We ran a mean-field microkinetic model on optB88-vdW//rev-vdW-DF2 (worse than guessing on published processes) on thermal ALD of CuAl2 on Al/Cu-terminated θ-CuAl2(101) from Cu(P(CH3)3)Cp, then Al(CH3)3 (doses: 10 Pa for 2 s then 100 Pa for 10 s, with 5 s purges) (remark: this model missed its lab check; the precursor already loosens a ligand as it lands; the model has no sink for the precursor's carbon, so any that stays limits growth; saturation is unsure, as dense layers rebuild the surface; growth, off the film's composition, with solid C favoured; the amount may depend on the film's assumed reach; the co-reactant alone keeps depositing its own metal) and found that its net per-cycle Al growth at 300 °C is 12 atoms/nm² and its net per-cycle Cu growth at 300 °C is 19 atoms/nm².

When thermal ALD of CuAl on Al/Cu-terminated η2-CuAl(001) (axes b < c < a) from [CuCl]3, then Al(CH3)2Cl, then H2 (doses: 10 Pa for 2 s then 100 Pa for 10 s then 100 Pa for 10 s, with 5 s purges) is calculated with a mean-field microkinetic model on rev-vdW-DF2 (worse than guessing on published processes) (remark: this model missed its lab check; growth may be false or begin too cold, as the functionals may put it too far downhill; growth from the precursor alone may be false; saturation is unsure, as dense layers rebuild the surface; self-limited growth, off the film's composition, with solid C favoured), the net per-cycle Al growth at 100 °C is 0.00 atoms/nm², the net per-cycle Cu growth at 100 °C is 7.2 atoms/nm², the net per-cycle Al growth at 300 °C is 0.62 atoms/nm² and the net per-cycle Cu growth at 300 °C is 6.9 atoms/nm².

When the three-step Ni(Me-AMD)2/AlCl3/H2 thermal ALD process for Ni2Al3 on Al-terminated Ni2Al3(10-11) (doses: 10 Pa for 2 s then 100 Pa for 10 s then 100 Pa for 10 s, with 5 s purges, Me-amd: N,N'-dimethylacetamidinate) is calculated with a mean-field microkinetic model on optB88-vdW//rev-vdW-DF2 (worse than guessing on published processes) (remark: this model missed its lab check; growth from the precursor alone may be false; the precursor already loosens a ligand as it lands; the model has no sink for the precursor's carbon, so any that stays limits growth; saturation is unsure, as dense layers rebuild the surface; self-limited growth, off the film's composition, with solid C favoured; not yet steady), the net per-cycle Al growth at 300 °C is 0.00 atoms/nm² and the net per-cycle Ni growth at 300 °C is 0.15 atoms/nm².

We ran a mean-field microkinetic model on RPBE//rev-vdW-DF2 (worse than guessing on published processes) on thermal-mode ALD of NiAl, step 1 NiCl2, step 2 AlI3, step 3 H2, on the Al-terminated NiAl(100) growth surface (doses: 10 Pa for 2 s then 100 Pa for 10 s then 100 Pa for 10 s, with 5 s purges) (remark: this model missed its lab check; growth may be false or begin too cold, as the functionals may put it too far downhill; growth from the precursor alone may be false; self-limited growth, off the film's composition) and found that its net per-cycle Al growth at 400 °C is 0.014 atoms/nm² and its net per-cycle Ni growth at 400 °C is 1.6 atoms/nm².